DFT results

- gas-phase dissociative electron attachment e⁻ + Hf(NH2)2(NMe2) → Hf(NH2)2 + NMe2⁻: r2SCAN-D4//ωB97X-D3(BJ) (remark: not checked against measurements; the spin-orbit correction may lower a closed shell slightly too much) thermochemical threshold at 0 K 3.71 eV